DFT results

rev-vdW-DF2 predicts that CH2C(C)O adsorbed on Ru(0001) has a sum of net atomic Bader charges over the adsorbate of -0.98 e, an adsorption-induced work function change at a coverage of one adsorbate per 1.02 nm² of -0.11 eV and a top harmonic vibrational frequency of the adsorbed species of 3118 cm⁻¹.
rev-vdW-DF2 predicts that SiH₃SiH₂(ads) on Mo(111) (remark: some starts fell apart, so it may be short-lived) has a sum of net atomic Bader charges over the adsorbate of -0.68 e, an adsorption-induced work function change at a coverage of one adsorbate per 1.2 nm² of 0.00 eV and a top harmonic vibrational frequency of the adsorbed species of 2144 cm⁻¹.